DFT results

r²SCAN gives Pd4Ag5 (space group C2/m) (+1.5% biaxial strain in the (001) plane, other dimensions held) an average nearest-neighbor distance ⟨d_NN⟩ of 2.825 angstrom, a minimum distance from Ag to its nearest neighbors of 2.804 angstrom and a longest Ag–neighbour distance in the first coordination sphere of 2.900 angstrom.
r2SCAN+rVV10 gives rhombohedral Al3In4P6Sb (space group R3m) a hole eff. mass (directional harmonic avg.) of 0.297 m_e.
PBEsol+D3(BJ) gives rhombohedral Al3SbO7 (space group R3m) a hole eff. mass (directional harmonic avg.) of 2.304 m_e.
PBEsol predicts that orthorhombic SnCu2S2Te (space group Imm2) has an E_f of -0.26 eV/atom.
PBEsol+SOC predicts that tetragonal ZnNi2Co (space group P4mm) has an average DOS within approximately ±0.2 eV of the Fermi level of 0.898 states/eV per atom, a maximum spin magnetic moment on a single atom of 1.455 Bohr magnetons and a magnitude of the largest atomic orbital magnetic moment of 0.068 Bohr magnetons.
TM gives orthorhombic Al2CoCu2Nb (space group Pmma) an average DOS within approximately ±0.4 eV of the Fermi level of 0.572 states/eV per atom.
r2SCAN+D3(BJ) predicts that orthorhombic ZrNiSn (zirconium nickel stannide) (space group Cmcm) has an E_f of -0.43 eV/atom.
HSE06 predicts that monoclinic GaIn2As3 (space group C2/m) (under biaxial strain of +1% in the (001) plane) has a calculated band-gap energy of 0.00 eV.